| Formula | Symmetry | System | Functional | Result |
|---|---|---|---|---|
| TaVSi4 | P2 | +2% biaxial strain in the (100) plane | PBEsol | near-Fermi-level density of states (DOS, window half-width ≈ 0.4 eV) 0.401 states/eV per atom |
| InLi₂O₄Rh | P3̄m1 | - | PBEsol | volumetric mass density 4.924 g/cc; mean nearest-neighbour (NN) spacing 1.854 Å; cell length a 3.215 Å; c-axis length 11.14 Å; average of the 6 shortest interatomic distances from the In site 2.175 Å |
| Cu₃Ni₃Sn₂ | Pm | uniaxial strain ∥ [001]: -1% | PBE | longest center-to-vertex distance in the Sn coordination polyhedron 2.776 Å; average Poisson strain 0.327 % |
| K2Te | Fm-3m | at 3 GPa | GW (G₀W₀@LDA) | calculated electronic band gap 3.9 eV |